Calculated properties

| formula | space group | case | functional | remark | result |
|---|---|---|---|---|---|
| reaction Ru(Me-amd)2(CO)2(g) + 4 NH3(g) → Ru(s) + 8 HCN(g) + 2 CO(g) + 11 H2(g) | - | Me-amd: N,N'-dimethylacetamidinate | RPBE//rev-vdW-DF2 | this method missed its lab check, putting depositions too far uphill | reaction free energy with each gas at 1 bar (300 °C) 0.29 eV |
| tetragonal GeO2 | - | Co_Ge defect, total magnetic moment 1 μB for q = 0 and 0 μB for q = -1 | HISS | such barriers missed their lab check, and real ones can be far lower | classical capture barrier from the configuration-coordinate curves (hole capture at charge -1) 0.12 eV; Marcus capture barrier (hole capture at charge -1) 0.11 eV |
| monoclinic HfO2 | #14 | Ba_Hf–Zr_Hf pair, charge -1, spin 1/2, about C1 symmetry, nucleus: Hf with 7 O at 1.98 to 2.31 Å, 2.29 Å from the atom with the most spin | PBEsol on HSE06 geometries | this charge is never the stable one | net spin on the atom (in its Voronoi cell) -0.009 electrons |
| hydroxylated α-Al2O3(0001) (15.3 bridging OH/nm²) | - | reacted atomic N (turned into NH (with H from the slab, on O)), surface coverage 0.73 nm⁻² | r²SCAN on r²SCAN+rVV10 geometries | other products may be lower | shift of the vacuum level by the adsorbate (relative to the adsorbate-free surface) 0.31 eV |
| TiN(111)/o-Hf0.5Zr0.5O2/TiN(111) capacitor with 5.6 excess O atoms/nm² | - | Hf atom (bonded to 5 O at 2.03 to 2.17 Å and 1 F at 2.15 Å; bonded to the added F; 3.0 Å into the orthorhombic Hf0.5Zr0.5O2 from the electrode's outer plane that the polarization points towards) at interstitial F (2.4 Å into the orthorhombic Hf0.5Zr0.5O2 from the electrode's outer plane that the polarization points towards) in a stack | PBEsol ΔSCF on r²SCAN geometries | atoms' shifts narrowly missed their lab check; one small model of the interface; the oxide has a head-to-head domain wall; a final state screened by an electron from the metal, up to 1 eV under the poorly screened one; the oxide's binding energies are probably too high | difference of the Hf 4f binding energy from that of gaseous HfF4 (the solid's counted from the Fermi level, and the gas's from the vacuum level) -8.40 eV |
| clean Mo(110) | - | ordered monolayer of the carboxylic acid C13H10O2 (R-COOH → RCOO* + ½ H2, R = biphenyl-4-yl) | rev-vdW-DF2 | not checked against measurements; a small difference, which magnifies errors; at one density or more, a carboxylate has bent over, and binds through its carbon too | reaction energy per added molecule (on going from 3.58 to 4.09 per nm², negative if favourable) -2.2 eV |
| p(2×2) asymmetric-dimer phase of bare Si(100) | - | band of the symmetric N-C stretch of CH3 bonded to N (mixed with the rock of CH3 bonded to N; the higher in wavenumber of 2 such; 2 modes per cell) at the reacting site after the step HfCp(NMe2)3 → Hf(C5H5)(NMe2)2* + NMe2*, cell covering 1.2 square nanometres | rev-vdW-DF2 | the product may have lower forms | mean length of the stretching bonds 1.457 Å |
| α-cristobalite SiO2(101) with 4.9 NH2 per nm² | - | surface N atom (bonded to 3 H and Si; donating an H bond to Cl, donating an H bond to N; level with the adsorbate-free surface's top heavy atom) beside reacted HCl (split into Cl (with no bond to the surface) and H (on N)), coverage 0.61 per nm² | r²SCAN+rVV10 | one of several forms of this termination; the surface is metastable, as it has a lower form; other products may be lower | shortest bond length N-H 1.02 Å; longest bond length N-H 1.10 Å; bond length N-Si 1.79 Å; hydrogen-bond length from H to its acceptor (donated to N) 2.21 Å; hydrogen-bond length from H to its acceptor (donated to Cl) 1.83 Å |
| amorphous phase of In-Ga-Zn-O with 1:4:1 cation stoichiometry | - | O atom (bonded to 1 In, 1 Ga and 1 Zn; 2.44 Å from the defect) at interstitial H (charge -1; as H on metal; nearest metals Zn at 1.7 Å, In at 1.8 Å, Ga at 2.8 Å, Ga at 2.9 Å and Ga at 3.4 Å) | r2SCAN meta-GGA | not checked against measurements; a learned potential made the glass; usually not the lowest form at this charge; without the cell's charged background, about 0.2 eV higher per unit of positive charge; with the core hole its sign may differ | initial-state O 1s binding-energy shift (relative to its element's mean in the defect-free film) -0.67 eV; initial-state O 1s binding-energy shift (relative to the same atom without the defect) -0.14 eV |
| H12Si108 model of a-Si:H with 10% H | - | one Kr atom, at one cell's bottleneck, in a ring of 8 Si atoms, centred 2.17 Å from the nearest atom of the undisturbed glass, closest contact Kr to Si 2.82 Å, at the transition state | r²SCAN+rVV10 | a learned potential made the glass; bonds of the glass change; a lower path may be missing | Bader charge of Kr -0.09 e; largest displacement of an atom of the glass 1.96 Å; strain energy of the glass 2.71 eV; strain energy that stays once the gas is removed 1.78 eV |
| amorphous In-Zn oxide (In:Zn = 1:2) | - | hydroxyl's O at an O vacancy holding two H (charge +2) | HSE06 ΔSCF on r²SCAN geometries | a learned potential made the glass; without the cell's charged background, about 0.2 eV higher per unit of positive charge | core-level O 1s binding-energy shift (relative to its element's mean in the defect-free film, mean over 7 sites) 1.49 eV; core-level O 1s binding-energy shift (relative to its element's mean in the defect-free film, lowest of 7 sites) 0.87 eV; core-level O 1s binding-energy shift (relative to its element's mean in the defect-free film, highest of 7 sites) 1.99 eV |
| the second transition state in the aqueous cleavage of the Ta-N bond of TaO(OH)2-NHTaO(OH)2 (a cluster model of the oxidised surface of a nitride of Ta) by HO2⁻ (keeping its O-O bond) | - | 3 further explicit waters, etchant at 1 mol/L, a path on which the metal first binds the new group; at this point: H transfer | B3LYP-D4/C-PCM | - | Ta-N distance (bond to the leaving group) 2.253 Å; magnitude of the imaginary frequency 362 cm-1 |
| amorphous InGaZnO4 with 6.9 OH groups/nm² | - | surface Ga atom (bonded to 4 O, and to N of the adsorbate; 1.0 Å below the adsorbate-free surface's top heavy atom; one of 2 alike) beside intact adsorbed In(NMe2)3, surface coverage 0.86 nm⁻² | r²SCAN on r²SCAN+rVV10 geometries | one small patch, and a learned potential made the glass; the surface is metastable, as it has a lower form | Bader charge of Ga (ground state) 1.87 e; Bader charge of Ga (with the core hole, counting its charge) 2.25 e; range of the initial-state Ga 2p3/2 shifts over the like atoms (highest less lowest) 0.23 eV |
| amorphous indium-gallium oxide (2:1 In:Ga) | - | In atom (bonded to 6 O; 3.86 Å from the defect) at an O vacancy holding one H (charge -1; as H on metal; the missing O was bonded to 1 In and 2 Ga; nearest metals Ga at 1.8 Å, Ga at 2.0 Å, In at 2.4 Å, Ga at 2.8 Å and In at 3.1 Å) | r2SCAN meta-GGA | such values missed their lab check, which had only other elements; a learned potential made the glass; it may ionize in a larger cell; metals trap two of the electrons, and in HSE06 such forms are almost never as stable as charge +1 | quadrupole coupling C_Q of ¹¹⁵In 170 MHz; field-gradient asymmetry η 0.87 |
| the reaction CH3CH2CH3* → CH3CH2CH2* + H* on Al-terminated D023-ZrAl3(110) | - | - | harmonic transition-state theory on rev-vdW-DF2 | this method missed its lab check on barriers | log10 of the forward rate constant in s⁻¹ (200 °C) -1.1; log10 of the forward rate constant in s⁻¹ (300 °C) 1.1; log10 of the forward rate constant in s⁻¹ (400 °C) 2.7; log10 of the backward rate constant in s⁻¹ (300 °C, per site at unit coverages) 2.6; log10 of the reaction probability per collision from the gas (300 °C) -11.6 |
| W on Zn's site near the interface of amorphous Al2O3 on amorphous InGaZn4O7 | - | 0.0 Å into the amorphous Al2O3 from interface 1 | TASK | one site in one model; the same calculation in HSE06 missed its lab check | transition level above valence band of amorphous InGaZn4O7 (+4/+3) 0.97 eV; transition level above valence band of amorphous InGaZn4O7 (+3/+2) 1.68 eV |
| hydroxylated rutile SnO2(110), with 4.7 terminal OH and 4.7 bridging OH per nm² | - | etch step *Sn + *OH + HCl(g) + H2O(g) → *Sn-Cl + H2O(g) + H2O(g) (HCl turning OH into H2O, with H2O as the proton's relay), computational cell spanning 1.29 nm² in the surface plane | r²SCAN+rVV10 | sensitive to the slab's thickness | length of the new Sn-Cl bond in the product 2.43 Å |
| TaSi2 | #180 | vanadium interstitial | PBEsol on r²SCAN geometries | not checked against measurements | solution energy (against bulk V) 3.71 eV |
| amorphous In-Ga-Zn oxide (In:Ga:Zn = 1:2:1) | - | O atom (bonded to 1 Ga and 2 Zn; 2.77 Å from the defect) at an O vacancy (charge 0; the missing O was bonded to 1 In, 1 Ga and 1 Zn; nearest metals Ga at 1.7 Å, Zn at 1.7 Å, In at 2.9 Å, Ga at 3.1 Å and Ga at 3.2 Å) | r2SCAN meta-GGA | not checked against measurements; a learned potential made the glass; includes a lasting rearrangement of the glass; with the core hole its sign may differ | initial-state O 1s binding-energy shift (relative to its element's mean in the defect-free film) -0.62 eV; initial-state O 1s binding-energy shift (relative to the same atom without the defect) -0.26 eV |
| bare GaN(10-10) surface | - | Si atom (in Cl2HSi; bonded to H and 2 Cl, and to N of the surface) of reacted SiHCl3 (split into Cl2HSi (on Ga and N) and Cl (on Ga)), surface coverage 1.01 nm⁻² | PBEsol ΔSCF on r²SCAN+rVV10 geometries | its lab check passed, but had no case like this; other products may be lower | core-level Si 2p3/2 binding energy (from the vacuum level of the adsorbate-free surface, calibrated to one measured line) 107.38 eV |
| β-Ga2O3 | #12 | Re_Ga defect, 6-coordinate Ga site, mean Ga–O bond length 2.00 Å, spin-only moments 0 μB (charge +4) and 1 μB (charge +3), charge +4 in a higher-lying local minimum | r2SCAN meta-GGA | one charge would lose its carrier to a band | mass-weighted displacement ΔQ between the charge states (+4/+3) 2.08 amu^½ Å; largest displacement of an atom between the charge states (+4/+3) 0.14 Å |
| NiSi2 | #225 | Sb_i defect | optB86b-vdW on r²SCAN geometries | not checked against measurements; it pushes an atom of Si off its site | solution energy (against bulk Sb) 5.41 eV |
| GaP | #216 | interstitial H at the P core of the 30° Shockley partial, Burgers vector 1/6⟨112⟩, line along ⟨110⟩, glide plane (111), core structure: glide set, with its core atoms paired along the line, one defect per 15.4 Å of line | HSE06 on r²SCAN geometries | the same calculation in r2SCAN missed its lab check in Si; includes the potential of a charged line, which depends on the cell | binding energy to the dislocation (positive if they attract, Fermi level 0.36 eV above the valence band) 0.32 eV; binding energy to the dislocation (positive if they attract, Fermi level 1.34 eV above the valence band) 2.12 eV |
| w-AlN | - | Fe_Al defect, charge -1, spin 2, about Cs symmetry, nucleus: Al with 4 N at 1.84 to 1.91 Å, 3.09 Å from the atom with the most spin | HSE06 hybrid DFT | the isotropic part lacks core polarization | principal ²⁷Al hyperfine value (smallest in size) 1.17 MHz; principal ²⁷Al hyperfine value (middle in size) 1.64 MHz; principal ²⁷Al hyperfine value (largest in size) 3.28 MHz |